Crystal & Space group & Theory & Remark & Bulk over shear modulus & Longitudinal sound speed [km/s] & Transverse sound speed [km/s] & Mean sound speed [km/s] & Debye temperature [K] & Minimum lattice thermal conductivity [W/(m K)] \\
\hline
scandium platinum aluminum silicide ScPtAlSi & C2/m, No. 12 & DFT-r2SCAN & metallic, and in good metals electrons carry most of the heat & 1.94 & 5.69 & 3.15 & 3.50 & 411 & 1.0 \\
potassium calcium vanadium oxide K$_{2}$CaV$_{2}$O$_{7}$ & P$\bar{1}$, No. 2 & DFT-r2SCAN & - & 1.51 & 4.75 & 2.82 & 3.12 & 368 & 0.91 \\